Simulation summary

With hybrid DFT (HSE06), we obtain for an Ir interstitial in α-gallium(III) nitride (charge +2, spin 1/2, about Cs symmetry, nucleus: Ga with 4 N at 1.90 to 1.92 Å, 3.49 Å from the atom with the most spin) (remark: this charge is never the stable one; the isotropic part lacks core polarization) a principal ⁶⁹Ga hyperfine value (smallest in size) of -2.95 MHz, a principal ⁶⁹Ga hyperfine value (middle in size) of -5.05 MHz and a principal ⁶⁹Ga hyperfine value (largest in size) of 13.4 MHz.